First-principles data

DFT-PBEsol gives orthorhombic Fr2Rb6SeTe3 [Fmm2] a computed min. direct gap of 1.670 eV.
WC gives orthorhombic H5KNa2Zn [Immm] (-1.5% biaxial strain in the (001) plane) a strain energy Es of 1.331 meV per atom and a mean in-plane stress (negative in compression) of -1.129 GPa.